Computed values

crystal  space group  system  observed  method  remark  result
O3-type sodium thiochromite  -  -  -  vdW-DF-cx  -  lowest zone-center optical phonon frequency (negative if imaginary) 166.2 cm-1
Ba₃PBi  P6̄m2, no. 187  -  -  PET-OMat-S (machine-learned potential)  -  lowest zone-center optical phonon frequency (negative if imaginary) 14.47 cm-1
CaSnNP  R3m, no. 160  -  -  PET-OMAD-S (machine-learned potential)  -  lowest zone-center optical phonon frequency (negative if imaginary) 98.55 cm-1
SrAgAs  P6₃/mmc, no. 194  +2.4% [11̄00] uniaxial strain, lateral dimensions fixed  -  DFT-LDA  doubtful: differences from other cells or methods may come from unequal k-meshes, smearings or other settings  lowest zone-center optical phonon frequency (negative if imaginary) 43.63 cm-1
Ta₃W₃Al₂C₄  P3̄m1, no. 164  -  -  GGA-PBE  -  lowest zone-center optical phonon frequency (negative if imaginary) 44.34 cm-1
InGaZnO4  R3m  +1.2% biaxial strain in the (0001) plane  -  PET-OMat-S (machine-learned potential)  -  lowest zone-center optical phonon frequency (negative if imaginary) 86.94 cm-1
LaHg₂  P6/mmm, no. 191  -  -  PET-OMat-S (machine-learned potential)  -  lowest zone-center optical phonon frequency (negative if imaginary) 33.77 cm-1
scandium sesquitelluride  -  two-dimensional crystal, uniaxial Δa/a_0 = +1%, with a the shortest lattice vector  -  PET-MAD-S 1.6 (machine-learned potential)  -  lowest zone-center optical phonon frequency (negative if imaginary) 45.84 cm-1
ordered Ga₀.₅Al₀.₅As  P3m1, no. 156  under biaxial strain of +1% in the (0001) plane  -  GFN1-xTB (tight binding)  -  lowest zone-center optical phonon frequency (negative if imaginary) 44.32 cm-1
TiCoAgAl  P4mm, no. 99  -  -  GGA-PBEsol  -  lowest zone-center optical phonon frequency (negative if imaginary) 105.5 cm-1
zinc-blende AlAs  F-43m  +1% biaxial strain in the (001) plane  -  CHGNet 0.3.0 (machine-learned potential)  -  lowest zone-center optical phonon frequency (negative if imaginary) 100.9 cm-1
HfWCN  P3m1, no. 156  -  -  PET-OMAD-S (machine-learned potential)  -  lowest zone-center optical phonon frequency (negative if imaginary) 124.0 cm-1
wurtzite AlP  P63mc  +3% uniaxial strain along [1-100]  unstrained AlP (zincblende, F-43m): electronic permittivity 7.6 (300 K)  r2SCAN+D3(BJ)-ATM  -  lowest zone-center optical phonon frequency (negative if imaginary) 109.7 cm-1; average ε_∞ 7.399
Fe3Sn  Pm-3m  -  -  PET-OMat-S (machine-learned potential)  -  lowest zone-center optical phonon frequency (negative if imaginary) 134.3 cm-1
Hf₃Si₃N₈  P6̄, no. 174  -  -  PET-OMat-S (machine-learned potential)  -  lowest zone-center optical phonon frequency (negative if imaginary) -107.8 cm-1
cubic titanium disulphide  -  6 GPa  -  GFN1-xTB (tight binding)  -  lowest zone-center optical phonon frequency (negative if imaginary) 66.73 cm-1